Calculated properties

H loss from cyclo[CH2CH2CH2CH2CHCH]* to the surface, giving cyclo[CH2CH2CH2CHCHCH]* + H*, on Ru(0001)
functional: rev-vdW-DF2
remark: this method missed its lab check
barrier height from the adsorbed reactant to the transition state: 0.10 eV
apparent activation barrier, referenced to the gas-phase reactant: -1.37 eV

dissociation of adsorbed HCO into adsorbed CH and O on C-precovered Rh(111) (4.0 C atoms per nm²), 1.01 nm² surface supercell
functional: rev-vdW-DF2
remark: this method missed its lab check on clean surfaces' barriers; the layer rearranges into a higher form than its reference, and a lower one may exist
barrier height from the adsorbed reactant to the transition state: 1.55 eV
reverse activation energy relative to the separately adsorbed products: 1.55 eV
change in transition-state energy from the clean surface, with both energies relative to the gas: 0.48 eV

scission of surface-bound Mo(C6H6)(CO) into surface-bound Mo(C6H6) and CO on Mo(110) predosed with O to 8.0 atoms/nm², 1.12 nm² surface supercell
functional: RPBE//rev-vdW-DF2
remark: the layer rearranges into a higher form than its reference, and a lower one may exist; the barrier may be too high, as the path starts above the reactants' lowest state
barrier height from the adsorbed reactant to the transition state: 1.08 eV